DFT (r2SCAN) gives Co$_2$Cu$_3$Y (Pmma) (remark: the magnetic order is undecided) a largest atomic moment of 1.65 μB, a magnetisation of 0.35 T and a size of the spin polarisation at Fermi level of 34 %. r²SCAN+rVV10 gives GeSe$_5$V$_2$ (P-1) a largest atomic moment of 1.59 μB, a magnetisation of 0.20 T, a size of the spin polarisation at Fermi level of 99 % and a lead of parallel spins over the best other order of 5 meV per magnetic atom. r²SCAN+U predicts that Ba8Mn3Ta4O24 (P-3m1) has a largest atomic moment of 2.70 μB, a magnetisation of 0.00 T and a lead of parallel spins over the best other order of -3 meV per magnetic atom. r²SCAN+rVV10 gives Fe2CuAuP2 (Cm) (remark: the magnetic order is undecided) a largest atomic moment of 2.68 μB, a magnetisation of 0.05 T and a size of the spin polarisation at Fermi level of 0.00 %. DFT (r2SCAN) gives Fe$_5$Pd (F-43m) a largest atomic moment of 3.21 μB, a magnetisation of 2.17 T, a size of the spin polarisation at Fermi level of 66 % and a lead of parallel spins over the best other order of 122 meV per magnetic atom. r²SCAN+rVV10 predicts that As$_4$Co$_3$CuTa (R3m) has a largest atomic moment of 1.56 μB, a magnetisation of 0.00 T, a size of the spin polarisation at Fermi level of 0.00 % and a lead of parallel spins over the best other order of -28 meV per magnetic atom. DFT (r2SCAN) gives CrCuFePtW$_4$ (Pbcm) a largest atomic moment of 3.08 μB, a magnetisation of 0.08 T and a size of the spin polarisation at Fermi level of 5 %. r²SCAN+U predicts that NiFe2SiO6 (P21/c) has a largest atomic moment of 3.91 μB, a magnetisation of 0.22 T and a lead of parallel spins over the best other order of -151 meV per magnetic atom. DFT (r2SCAN) gives Fe$_3$Ge$_4$RhY$_2$ (Ibam) (remark: the magnetic order is undecided) a largest atomic moment of 2.70 μB, a magnetisation of 0.00 T, a size of the spin polarisation at Fermi level of 0.00 % and a lead of parallel spins over the best other order of -3 meV per magnetic atom. r²SCAN+rVV10 gives Ni$_2$Sb$_2$Se$_5$ (I4/mmm) (remark: the magnetic order is undecided) a largest atomic moment of 0.71 μB, a magnetisation of 0.00 T, a size of the spin polarisation at Fermi level of 0.00 % and a lead of parallel spins over the best other order of 0.0 meV per magnetic atom. DFT (r2SCAN) predicts that SiY$_4$Zr (P-1) has a largest atomic moment of 0.40 μB, a magnetisation of 0.00 T, a size of the spin polarisation at Fermi level of 1 % and a lead of parallel spins over the best other order of -45 meV per magnetic atom. r²SCAN+U predicts that Rb2BiCu3F11 (Cm) has a largest atomic moment of 0.80 μB, a magnetisation of 0.00 T and a lead of parallel spins over the best other order of -20.5 meV per magnetic atom. r²SCAN+rVV10 predicts that PdSb$_3$V$_3$ (P2$_1$/c) has a largest atomic moment of 2.16 μB, a magnetisation of 0.00 T and a size of the spin polarisation at Fermi level of 0.00 %. r²SCAN+rVV10 gives NiSnSb2S6 (Pnnm) a largest atomic moment of 1.34 μB, a magnetisation of 0.00 T and a lead of parallel spins over the best other order of -16 meV per magnetic atom. DFT (r2SCAN) predicts that CoIr2S4 (Fd-3m) has a largest atomic moment of 2.19 μB, a magnetisation of 0.00 T and a lead of parallel spins over the best other order of -69 meV per magnetic atom. DFT (r2SCAN) gives NScZr (R-3m) (remark: the magnetic order is undecided) a largest atomic moment of 0.09 μB, a magnetisation of 0.02 T and a size of the spin polarisation at Fermi level of 22 %. DFT (r2SCAN) gives AgGe$_4$Mn$_5$ (Pmm2) (remark: the magnetic order is undecided) a largest atomic moment of 3.86 μB, a magnetisation of 0.01 T, a size of the spin polarisation at Fermi level of 2 % and a lead of parallel spins over the best other order of -32 meV per magnetic atom. In experiments on CuSO4 (Pnma), the ordered moment is 0.83 μB (for Cu, 4.2 K). r²SCAN+U predicts that chalcocyanite (copper sulfate) has a largest atomic moment of 0.76 μB, a magnetisation of 0.00 T and a lead of parallel spins over the best other order of -10 meV per magnetic atom. DFT (r2SCAN) gives Mn$_7$N$_9$W$_2$ (P2$_1$) a largest atomic moment of 3.74 μB, a magnetisation of 0.00 T and a lead of parallel spins over the best other order of -263.2 meV per magnetic atom. DFT (r2SCAN) gives Fe$_4$O$_8$Zr (C2) a largest atomic moment of 3.88 μB, a magnetisation of 0.00 T and a lead of parallel spins over the best other order of -159 meV per magnetic atom. DFT (r2SCAN) gives PdSiV (Pnma) a largest atomic moment of 1.90 μB, a magnetisation of 0.00 T, a size of the spin polarisation at Fermi level of 0.00 % and a lead of parallel spins over the best other order of -139 meV per magnetic atom. DFT (r2SCAN) predicts that Au$_3$F$_4$IrO (C2) has a largest atomic moment of 0.40 μB, a magnetisation of 0.00 T, a size of the spin polarisation at Fermi level of 0.00 % and a lead of parallel spins over the best other order of -19 meV per magnetic atom. DFT (r2SCAN) predicts that Mn$_5$Sn$_3$Zr$_2$ (P3m1) (remark: the magnetic order is undecided) has a largest atomic moment of 3.59 μB, a magnetisation of 0.14 T and a size of the spin polarisation at Fermi level of 4 %. DFT (r2SCAN) predicts that C$_6$Co$_3$ThY$_5$ (Imm2) has a largest atomic moment of 1.80 μB, a magnetisation of 0.00 T, a size of the spin polarisation at Fermi level of 0.00 % and a lead of parallel spins over the best other order of -30 meV per magnetic atom. DFT (r2SCAN) predicts that Fe$_2$Ge$_2$N$_6$Ra$_3$Ti$_2$Zr (P4/nmm) (remark: the magnetic order is undecided) has a largest atomic moment of 2.68 μB, a magnetisation of 0.00 T, a size of the spin polarisation at Fermi level of 0.00 % and a lead of parallel spins over the best other order of 0.0 meV per magnetic atom. DFT (r2SCAN) gives Nb$_4$Te$_4$V (Cm) a largest atomic moment of 1.88 μB, a magnetisation of 0.00 T and a lead of parallel spins over the best other order of -31 meV per magnetic atom. r²SCAN+rVV10 gives Cr$_2$RuS$_5$ (C2/c) a largest atomic moment of 2.55 μB, a magnetisation of 0.00 T and a lead of parallel spins over the best other order of -2 meV per magnetic atom. DFT (r2SCAN) predicts that BaMnSbSe$_4$ (P4/nbm) has a largest atomic moment of 4.18 μB, a magnetisation of 0.00 T and a lead of parallel spins over the best other order of -41 meV per magnetic atom. DFT (r2SCAN) gives AgO$_5$RuTa (Imma) a largest atomic moment of 0.98 μB, a magnetisation of 0.00 T and a lead of parallel spins over the best other order of -152 meV per magnetic atom. r²SCAN+U gives SrZnNiO3 (Pmmm) a largest atomic moment of 1.62 μB, a magnetisation of 0.00 T and a lead of parallel spins over the best other order of -76 meV per magnetic atom. Experimentally, NiFe2O4 (inverse spinel, Fd-3m) has an ordered moment of 4.86 μB (for Fe, tetrahedral A site, neutron diffraction). Experimentally, NiFe2O4 (spinel, Fd-3m) has a saturation magnetisation of 0.34 T (298 K). r²SCAN+U gives nickel ferrite (Ima2) a largest atomic moment of 4.00 μB, a magnetisation of 1.24 T and a lead of parallel spins over the best other order of -58 meV per magnetic atom. DFT (r2SCAN) predicts that copper(II) tantalate (P2$_1$/c) has a largest atomic moment of 0.70 μB, a magnetisation of 0.00 T and a lead of parallel spins over the best other order of -2 meV per magnetic atom.